crystal & case & method & remark & C Bader charge (ground state) [e] & atoms-in-molecules (AIM) charge on C with the core vacancy present and its charge counted [e] & increase in the adsorbate's Bader electron population with the core hole (an overestimate of the charge transfer) \\
\hline
amorphous SiO2 surface at a coverage of 4.1 F atoms per nm² & C atom (in C2H6Al; bonded to 3 H and Al; one of 2 alike) of reacted AlMe3 (split into C2H6Al (on F and O) and CH3 (on Si)), at a coverage of 0.69/nm² & r2SCAN on r2SCAN+rVV10 geometries & one small patch, and a learned potential made the glass; the surface is metastable, as it has a lower form; other products may be lower & -0.70 & -1.36 & 0.08 \\